First-principles data

r²SCAN run on Sc₂CuAl (P4/mmm) finished: density of states within about 0.4 eV of the Fermi level = 0.633 states/eV per atom
r²SCAN+D3(BJ) run on Ba2IrGaN (P4/mmm), Bi substituting for Ir, 1 in 6 finished: density of states within about 0.4 eV of the Fermi level = 0.609 states/eV per atom
r²SCAN run on La₂RhPt₃Si₄ (C222) finished: density of states within about 0.4 eV of the Fermi level = 0.493 states/eV per atom
TM run on Sr₃Sn₅ (Cmcm) finished: density of states within about 0.4 eV of the Fermi level = 0.410 states/eV per atom
LDA run on Ge5Te6 (C2/m) finished: density of states within about 0.4 eV of the Fermi level = 0.486 states/eV per atom
MS2 run on ordered AlTe₀.₇₅S₀.₂₅ (Pm-3m) finished: density of states within about 0.4 eV of the Fermi level = 0.348 states/eV per atom
r²SCAN+D3(BJ)-ATM run on ZrTi3NbN5 (R3m) finished: density of states within about 0.4 eV of the Fermi level = 0.404 states/eV per atom
r²SCAN+rVV10+SOC run on Zr₃SSe₃Te₂ (P3m1) finished: density of states within about 0.4 eV of the Fermi level = 0.215 states/eV per atom
HSE06 run on La₃ZrSb₅ (P6₃/mcm), neutral antimony-site vacancy (V_Sb) (8-fold site), 36-atom supercell finished: density of states within about 0.4 eV of the Fermi level = 0.275 states/eV per atom
HISS run on TaCoNiSi₃ (R3m), cobalt-site manganese (Mn_Co), 1/4 substitution finished: density of states within about 0.4 eV of the Fermi level = 0.159 states/eV per atom
GGA-PBEsol run on CrRh₄Ga₃ (R-3m), neutral gallium-site vacancy (V_Ga) (14-fold site), 32-atom supercell finished: density of states within about 0.4 eV of the Fermi level = 0.572 states/eV per atom, spin polarisation near the Fermi level = 58.23 %, net spin moment of the cell = 11.05 μB, largest spin moment on one atom = 2.545 μB
GGA-PBEsol run on V₅Au (Cmmm), neutral gold antisite on the vanadium site (Au_V) (site 2 of 3), 24-atom supercell finished: density of states within about 0.4 eV of the Fermi level = 1.038 states/eV per atom